Q: What does DFT-PBEsol give for Ga5Al3As8 (space group R3m)?
A: The minimum optical phonon frequency ω_min at the Γ point (imaginary modes negative) is 31.47 cm⁻¹, the κ_l,avg (300 K) is 27.76 W/(m·K), the in-plane (⊥ c) lattice thermal conductivity at 300 K is 31.44 W/(m·K), the lattice thermal conductivity κ_L along c at 300 K is 20.38 W/(m·K) and the average lattice thermal conductivity of the isotopically pure crystal at 300 K is 28.07 W/(m·K).

Q: What does PET-OMAD-S+D3(BJ) (machine-learned potential) give for beta-As₂Te₃ (-1.6% biaxial strain in the (0001) plane)?
A: The strain energy per atom is 2.427 meV atom⁻¹ and the mean in-plane stress σ_∥ (positive = tensile) is -0.927 GPa.

Task: estimate the DFT (r2SCAN) result for orthorhombic Cu1 Rh2 V1 (space group Ama2, No. 40).
Answer: heat of formation -0.27 eV/atom

Q: What does hybrid DFT (HSE06) give for Co2PtNi (space group I4/mmm) (-1% biaxial strain in the (100) plane)?
A: The net magnetic moment μ is 1.35 μB/atom.

Q: What does DFT-PBEsol give for TaHfWMo (space group F-43m)?
A: The heat of formation is -0.02 eV/atom.

Q: What does DFT (r2SCAN) give for tetragonal Ag2 Cu1 Ta1 Te4 (space group P-42m, No. 111) (at 3 GPa)?
A: The static dielectric constant ε_0 is 8.5.

When SrO (Fm-3m) is measured, the static permittivity is 13.
Task: estimate the r2SCAN+D4 result for rock-salt SrO.
Answer: static dielectric constant ε_0 16.7

Q: What does PET-OMAD-S (machine-learned potential) give for orthorhombic ordered SrMgSi₀.₅Ge₀.₅ (space group Pmc2₁, No. 26)?
A: The transverse sound velocity v_t of the polycrystalline aggregate is 2.993 km/s and the Θ_D (elastic) is 336.6 K.

Task: estimate the r2SCAN-L result for trigonal Mg2 Pd9 Zn1 (space group P-3m1, No. 164).
Answer: mean atomic volume 15.3 Å3/atom

Q: What does HSEsol give for hexagonal Al1 Au1 Zr1 (space group P6₃/mmc, No. 194) (+3% uniaxial strain along [11-20]) (remark: without LO-TO splitting)?
A: The top zone-centre optical mode is 333 cm⁻¹.

Q: What does DFT-PBEsol give for tetragonal Nb1 Rh1 (space group P4/mmm, No. 123)?
A: The mean density of states in a window of roughly ±0.2 eV centred on E_F is 0.807 states/eV per atom and the Fermi velocity averaged over the Fermi surface is 6.207 10⁵ m/s.

Q: What does DFT (r2SCAN) give for tetragonal Pb1 S5 Sr4 (space group I4/mmm, No. 139)?
A: The effective mass of electrons is 0.24 m_e.

Task: estimate the SG4 result for monoclinic ordered K₀.₅Rb₀.₅AlS₂ (space group Pm, No. 6).
Answer: orientationally averaged electronic relative permittivity ε_r,∞ 3.178 and n_avg (long-wavelength limit, mean over directions) 1.783

Task: estimate the DFT (r2SCAN) result for tetragonal Sc3 Zr1 (space group P4/mmm, No. 123).
Answer: bulk resistivity at room temperature 73.2 μΩ cm

Task: estimate the DFT-PBEsol result for rhombohedral F6 Hg1 Na3 (space group R3, No. 146) (at 8 GPa) (remark: doubtful: a missing or small moment may come from starting with too little spin, or none).
Answer: calculated band gap 0.00 eV

Task: estimate the optB88-vdW result for β-BaZn₂P₂.
Answer: heat of formation -0.73 eV/atom

Q: What does DFT-PBEsol give for Sr6CuN (space group C2/m)?
A: The minimum optical phonon frequency ω_min at the Γ point (imaginary modes negative) is 51.37 cm⁻¹.

Q: What does hybrid DFT (HSE06) give for Mg2Y2LuIn (space group P-3m1)?
A: The minimum optical phonon frequency ω_min at the Γ point (imaginary modes negative) is 78.61 cm⁻¹.

Q: What does DFT (LDA) give for AgTl2AlF6 (space group Fm-3m)?
A: The calculated band gap is 2.81 eV.

Task: estimate the DFT (r2SCAN) result for orthorhombic Cr1 Hf2 N3 (space group Immm, No. 71) (+1.5% biaxial strain in the (001) plane, other dimensions held) (remark: without LO-TO splitting).
Answer: top zone-centre optical mode 618 cm⁻¹

Task: estimate the DFT-PBEsol result for YSc5WO12 (space group P1) (-1% biaxial strain in the (001) plane).
Answer: mean atomic volume 11.4 Å3/atom

Task: estimate the HISS+SOC result for orthorhombic Nb1 Si1 Ta1 (space group Fmmm, No. 69).
Answer: mean density of states in a window of roughly ±0.2 eV centred on E_F 0.295 states/eV per atom

Task: estimate the DFT-PBEsol result for LuSbS (space group I4/mmm).
Answer: minimum optical phonon frequency ω_min at the Γ point (imaginary modes negative) 34.84 cm⁻¹

Q: What does hybrid DFT (HSE06) give for tetragonal Cd1 K1 Na1 S4 Sn1 (space group I-4, No. 82)?
A: The calculated lowest direct bandgap is 3.068 eV.